Calculations on MnNiSn in P63/mmc with DFT-HSE06 yield a magnetization M of 1.37 Bohr magnetons per atom.
With DFT (LDA), we obtain for Ru$_2$Ir$_9$Co in P4/mmm (at a pressure of 4.5 GPa) a magnetization M of 0.00 Bohr magnetons per atom.
With LAK, we obtain for H$_4$NiO$_2$F$_2$ in C2/m a magnetization M of 0.22 Bohr magnetons per atom.
With SCAN, we obtain for FeAlSn in I4mm a magnetization M of 0.33 Bohr magnetons per atom.
Calculations on Cr2HgN in Pmmn (keeping the Cr2AuN lattice) with DFT-PBEsol (remark: doubtful) yield a magnetization M of 0.02 Bohr magnetons per atom.
Calculations on Pt2 Sm1 Zn2 in P4/mmm with DFT-HSE06 yield a magnetization M of 1.06 Bohr magnetons per atom.
With rev-vdW-DF2, we obtain for ZrV$_3$S$_5$Te$_3$ in P3m1 (cell parameters taken from ZrMo$_3$S$_5$Te$_3$) a magnetization M of 0.20 Bohr magnetons per atom.
Calculations on Dy$_2$Pt$_5$Si$_2$ in P4/mmm with WC yield a magnetization M of 1.08 Bohr magnetons per atom.
Calculations on GdHgAsO in P4/nmm with DFT-HSE06 yield a magnetization M of 1.75 Bohr magnetons per atom.
In experiments on unstrained CoFe (CsCl type (B2), Pm-3m), the saturation moment per atom is 2.35 μB (atomically ordered). Calculations on B2 CoFe (uniaxial [001] strain of +0.8%) with DFT-HSE06 yield a magnetization M of 2.47 Bohr magnetons per atom.
Calculations on ZrTiVSe$_6$ in Cm with DFT (LDA) yield a magnetization M of 0.13 Bohr magnetons per atom.
With DFT-r2SCAN, we obtain for Na3RuF7 in Cm a magnetization M of 0.18 Bohr magnetons per atom.
With r2SCAN-L, we obtain for V2MoCoIr2Si3 in Amm2 a magnetization M of 0.44 Bohr magnetons per atom.
Calculations on MnIr$_3$ in I4/mmm (parallel spins) with DFT (LDA) yield a magnetization M of 0.39 Bohr magnetons per atom.
Calculations on CdMnSn in P4/nmm with DFT (LDA) (remark: not the ground state) yield a magnetization M of 0.00 Bohr magnetons per atom.
With DFT-HSE06, we obtain for MnS$_2$ in P6$_3$mc (spiral magnetic structure, 90° turn angle) a magnetization M of 0.00 Bohr magnetons per atom.
Calculations on Pd$_3$RhNi in Cm with mBEEF yield a magnetization M of 0.67 Bohr magnetons per atom.
With DFT-r2SCAN, we obtain for La6IrO12 in R-3 a magnetization M of 0.16 Bohr magnetons per atom.
With PBEsol+SOC, we obtain for Gd$_2$Pt$_5$Si$_2$ in P4/mmm a magnetization M of 1.56 Bohr magnetons per atom.
Calculations on Cs$_2$NaFeF$_6$ in Fm-3m with DFT-HSE06 yield a magnetization M of 0.50 Bohr magnetons per atom.
Calculations on Ba2MnSe4 in Fmmm with DFT-HSE06 (remark: not the ground state) yield a magnetization M of 0.00 Bohr magnetons per atom.
Calculations on Sr2FeO4 in I4/mmm (spins 90° spiral) with DFT-HSE06 yield a magnetization M of 0.00 Bohr magnetons per atom.
With DFT-PBEsol, we obtain for Mn4RuGe in Cmmm (remark: doubtful) a magnetization M of 0.25 Bohr magnetons per atom.
With rSCAN, we obtain for CoGaGe in P4/nmm a magnetization M of 0.21 Bohr magnetons per atom.